{"compound": "polar orthorhombic (Pca21) Hf0.5Zr0.5O2 with Ce on 12.5% of the cation sites", "system": "(001) film at -2% biaxial strain, one quasi-random Hf14Zr14Ce4O64 cell, uniform polarization reversal with the polar and spacer layers swapping roles", "method": "DFT-LDA", "remark": "not checked against measurements", "switching barrier [meV per formula unit]": 25.6, "energy of the reversed state relative to the start, with the dopants left in place [meV per formula unit]": 6.9, "spontaneous polarization (half the charge switched along c) [μC/cm²]": 53.0}
{"compound": "Ag diffusion along the coincidence interface of Cu(111) with two sheets of graphene", "system": "matched at 12:13 surface cells, rotated by 16.1°, graphene strained by -1.5% and -1.5%", "method": "r2SCAN+rVV10", "remark": "the same calculation in r2SCAN missed its lab check; an idealized interface", "activation energy including any defect formation (along [-101]) [eV]": 1.54, "activation energy including any defect formation (along [1-21]) [eV]": 1.54, "activation energy in the easiest direction minus the bulk's [eV]": -0.38, "activation energy in the easiest direction minus the bulk's, plus the segregation energy [eV]": -0.94}
{"compound": "a-InGaZnO4 obtained at a quenching rate of 270 K ps⁻¹", "system": "O atom (bonded to 2 In and 1 Ga; 2.72 Å from the defect) at an O vacancy with one H 4.6 Å away (charge +1; as H on metal; the missing O was bonded to 1 In and 3 Zn; the metals nearest to the vacant site are Zn at 1.9 Å, Zn at 2.3 Å, In at 2.6 Å, Zn at 2.9 Å and Ga at 3.2 Å)", "method": "HSE06 on r2SCAN geometries", "remark": "such values missed their lab check; a learned potential made the glass; includes a lasting rearrangement of the glass", "quadrupole coupling C_Q of ¹⁷O [MHz]": 5.61}
{"compound": "orthorhombic Sb2Se3", "space_group": "Pnma, #62", "system": "Ag dopant on a Sb site, Wyckoff position 4c, coordinated by 6 Se at an average distance of 2.95 Å", "method": "r2SCAN+rVV10 with HSE06 band edges", "remark": "a lower state may be missing", "lowest stable charge [e]": -2}
{"compound": "gaseous Cu(nacnac)(OH2)", "system": "name: aqua(N,N'-dimethyl-2,4-pentanediiminato)copper", "method": "r2SCAN-D4//ωB97X-D3(BJ)", "remark": "not checked against measurements", "vertical ionization energy [eV]": 6.05}
{"compound": "a-In–Ga–Zn–O with cation ratio In:Ga:Zn = 5:1:6", "system": "O atom (bonded to 1 In and 2 Zn; to 1 In, 1 Ga and 2 Zn without the defect; 3.86 Å from the defect) at interstitial H (charge +1; as a hydroxyl; nearest metals In at 2.6 Å, Zn at 2.7 Å, In at 2.8 Å, In at 2.8 Å and Ga at 2.9 Å)", "method": "r2SCAN meta-GGA", "remark": "not checked against measurements; a learned potential made the glass; without the cell's charged background, about 0.2 eV higher per unit of positive charge; with the core hole its sign may differ", "initial-state O 1s binding-energy shift (relative to its element's mean in the defect-free film) [eV]": -0.10, "initial-state O 1s binding-energy shift (relative to the same atom without the defect) [eV]": -0.81}
{"compound": "gaseous Zn(dmae)2", "system": "name: bis(2-dimethylaminoethoxo)zinc", "method": "binary-encounter-Bethe (BEB) theory on G0W0 levels//ωB97X-D3(BJ)", "remark": "not checked against measurements", "total electron-impact ionization cross section at 10 eV [Å²]": 0.564, "total electron-impact ionization cross section at 12 eV [Å²]": 1.79, "total electron-impact ionization cross section at 15 eV [Å²]": 4.51, "total electron-impact ionization cross section at 20 eV [Å²]": 10.9, "total electron-impact ionization cross section at 30 eV [Å²]": 20.9, "total electron-impact ionization cross section at 50 eV [Å²]": 30.3}
{"compound": "3C-GaP", "system": "Ga interstitial, spin magnetic moments of 1 and 0 μB in charge states +2 and +1, respectively, metastable in charge state +1", "method": "r2SCAN meta-GGA", "remark": "such barriers missed their lab check, and real ones can be far lower", "classical capture barrier from the configuration-coordinate curves (hole capture at charge +1) [eV]": 0.13, "Marcus capture barrier (hole capture at charge +1) [eV]": 0.14}
{"compound": "CH3C(O)CHC(CH2)O adsorbed on the Rh(100) surface", "method": "rev-vdW-DF2", "shortest bond from adsorbate C to surface Rh [Å]": 2.10, "shortest bond from adsorbate O to surface Rh [Å]": 2.08, "longest C-C bond length within the adsorbate [Å]": 1.52, "longest C-O bond length within the adsorbate [Å]": 1.38}
{"compound": "O-vacancy defect with NH added, near the a-La2O3/a-SiO2 heterointerface", "system": "1.8 angstroms inside the La2O3 (amorphous) from interface 1", "method": "r2SCAN meta-GGA", "remark": "one site in one model; a metastable level in HSE06; the glass itself may hold the carrier; the same calculation in HSE06 missed its lab check", "transition level above valence band of amorphous La2O3 (+1/0) [eV]": 0.53, "transition level above valence band of amorphous La2O3 (0/-1) [eV]": 3.54}
{"compound": "SiH3 adsorbed on Si-terminated Mo3Si(110) precovered with 7.4 Br per nm²", "system": "slab area 1.35 × 10⁻¹⁴ cm² per cell", "method": "rev-vdW-DF2", "remark": "the layer rearranges into a higher form than its reference, and a lower one may exist; an adsorbed state may be short-lived", "shortest bond from adsorbate Si to surface Si [Å]": 2.31, "shortest bond from adsorbate Si to surface Mo [Å]": 2.77, "shortest bond from adsorbate H to surface Mo [Å]": 1.86, "longest Si-H bond length within the adsorbate [Å]": 1.61}
{"compound": "baddeleyite (O2Zr)", "system": "Al dopant on a Zr site paired with an Y dopant on a Zr site, charge -1, spin 1/2, about C1 symmetry, nucleus: Zr with 7 O at 2.08 to 2.22 Å, 3.2 Å from the atom with the most spin", "method": "DD-PBE0 on HSE06 geometries", "remark": "this charge is never the stable one; the isotropic part lacks core polarization", "axial ⁹¹Zr hyperfine coupling b (A∥ = a + 2b) [MHz]": 0.21}
{"compound": "NO on NH2/H-terminated Si(100)-(2×1), one of each per dimer, with the NH2 groups all on one side of the dimer row", "system": "not dissociated, surface concentration 0.85E14 cm-2", "method": "r2SCAN+rVV10", "remark": "not checked against measurements; at best metastable, as a reacted form is lower in r2SCAN+rVV10", "adsorption energy (negative if bound) [eV]": -0.22}
{"compound": "BaF2(111)", "system": "reaction Ba* + 2 F* + 2 CO(g) → Ba vacancy + BaF2(CO)2(g) at a top Ba atom (originally bonded to 7 F), periodic surface cell, 1.48 nm² in area", "method": "rev-vdW-DF2//r2SCAN+rVV10", "remark": "not checked against measurements", "overall reaction energy per atom removed [eV]": 5.05}
{"compound": "β-Ga2O3", "space_group": "C2/m", "system": "Li on Ga's site next to a vacancy of O, charge +1, spin 1/2, on the Ga site with 4 O at a mean 1.84 Å and the O site with 3 Ga at a mean 1.91 Å, about C1 symmetry, nucleus: Ga with 4 O at 1.83 to 1.89 Å, 1.89 Å from the atom with the most spin", "method": "HSE06 hybrid DFT", "remark": "the isotropic part lacks core polarization", "isotropic ⁶⁹Ga hyperfine coupling a [MHz]": -76.1, "axial ⁶⁹Ga hyperfine coupling b (A∥ = a + 2b) [MHz]": 1.34}
{"compound": "reactant complex of the gas-phase ligand exchange Ni(CH2CHCH2)Cp + Ga(CH3)3 → Ni(CH3)Cp + Ga(CH2CHCH2)(CH3)2", "system": "multiplicity: singlet", "method": "r2SCAN-D4//ωB97X-D3(BJ)", "remark": "not checked against measurements", "enthalpy at 298 K relative to the separated reactants [kJ/mol]": -24.2}
{"compound": "Cu", "space_group": "Fm-3m, #225", "system": "ordered alloy with lanthanum at a site fraction x = 1/16 on the copper sublattice, neutral Cu15La cell, space group Im-3m", "method": "RPBE", "mean lattice constant a (of the host's cell) [Å]": 3.826}
{"compound": "clean W(110) surface", "system": "O atom (bonded to C, and to W of the surface) of intact adsorbed benzaldehyde, θ = 0.88 nm⁻²", "method": "r2SCAN on r2SCAN+rVV10 geometries", "Bader charge of O (ground state) [e]": -1.12, "Bader charge of O (with the core hole, counting its charge) [e]": -0.71, "adsorbate's gain of Bader electrons with the core hole (which overstates the charge transfer)": 0.69}
{"compound": "bare Ir(111)", "system": "Ir atom (bonded to 5 C, and to 3 Ir of the surface) of intact adsorbed (1,5-cyclooctadiene)(ethylcyclopentadienyl)iridium, coverage 0.63 per nm²", "method": "PBEsol ΔSCF on r2SCAN+rVV10 geometries", "remark": "its lab check passed, but had no case like this; partly dissociated, with a bond stretched by over 18%; less sure for a transition metal in a compound", "core-level Ir 4f7/2 binding energy (from the Fermi level, calibrated to one measured line) [eV]": 60.73, "core-level Ir 4f7/2 binding-energy shift (relative to the substrate's own line) [eV]": -0.08}
{"compound": "zinc-blende InP", "space_group": "F-43m, #216", "system": "In antisite on the P site, charge -1, spin 1/2, about Cs symmetry, nucleus: In with 4 P at 2.55 to 2.56 Å, 6.51 Å from the atom with the most spin, mean of 2 alike", "method": "HSE06 hybrid DFT", "remark": "the isotropic part lacks core polarization", "isotropic ¹¹⁵In hyperfine coupling a [MHz]": 71.1, "axial ¹¹⁵In hyperfine coupling b (A∥ = a + 2b) [MHz]": 6.85}
{"compound": "polar orthorhombic (Pca21) HfO2 with Ca on 6.25% of the cation sites and compensating vacancies on 3.12% of the O sites", "system": "clamped to the polar phase's (001) plane at 0% biaxial strain, in its own lowest orientation, one quasi-random Hf30Ca2O62 cell", "method": "HSE06 on r2SCAN+rVV10 geometries", "remark": "not checked against measurements", "calculated band gap (counting any defect levels) [eV]": 5.2}
{"compound": "AlOs", "space_group": "Pm-3m, #221", "system": "Br at a vacancy trap on the Al sublattice, Br coordinated by 8 Os and 6 Al, vacancy formation energy included, Br from HBr releasing H2, removed Al referenced to elemental Al", "method": "r2SCAN+rVV10 on rescaled r2SCAN geometries", "remark": "not checked against measurements", "solution energy (without zero-point energy) [eV]": 5.91, "solution energy (with zero-point energy from r2SCAN) [eV]": 5.90}
{"compound": "bare Ta(110)", "system": "Cl atom (bonded to 3 Ta of the surface; one of 2 alike) of the adsorbed product of the step WCl4* → WCl3* + Cl* (earlier: WCl5 dissociates at its bond to Cl), coverage 0.81 per nm²", "method": "r2SCAN ΔSCF on r2SCAN+rVV10 geometries", "remark": "its lab check passed, but had no case like this; the product may have lower forms", "core-level Cl 2p3/2 binding energy (from the Fermi level, calibrated to one measured line) [eV]": 199.70}
{"compound": "α-cristobalite SiO2(101) with 4.9 Si-H per nm²", "system": "O atom (in OH; bonded to H, and to Si of the surface; accepting an H bond from O) of reacted O3 (split into OH (with H from the slab, on Si) and HO2 (with H from the slab, on Si)), coverage 0.61 per nm²", "method": "HSE06 ΔSCF on r2SCAN+rVV10 geometries", "remark": "its lab check passed, but had no case like this; other products may be lower", "core-level O 1s binding energy (from the vacuum level of the adsorbate-free surface, calibrated to one measured line) [eV]": 538.67, "core-level O 1s binding-energy shift (relative to the substrate's own line) [eV]": 1.04}